DFT results

4H-CSi, Na-for-Si substitution, polytype 4H, quasicubic silicon site, charge-neutral with 3 unpaired electrons, 1×10^20 defects per cm³, mean over all directions by PBEsol (partly with r2SCAN force constants) + T-matrix and Boltzmann transport (remark: the same calculation in r2SCAN missed its lab check; leaves out scattering by the defect's spin or reorientation; the change in the bonds probably reaches beyond the atoms calculated; from a small supercell, whose images affect the defect strongly) => lattice thermal conductivity (T = 300 K, boundary mean free path Λb = 20 nm) 22.8 W m⁻¹ K⁻¹, lattice thermal conductivity (T = 300 K, boundary mean free path Λb = 100 nm) 45.9 W m⁻¹ K⁻¹, lattice thermal conductivity (T = 300 K, boundary mean free path Λb = 1000 nm) 80.5 W m⁻¹ K⁻¹